DFT results

Task: estimate the HSE06 result for monoclinic MgSc2Se2S2 in C2, No. 5.
Answer: V/N 28.0 A^3/atom

Q: What does r2SCAN+D3(BJ) give for monoclinic Mg2SO4 in P2/c, No. 13?
A: The V/N is 14.9 A^3/atom.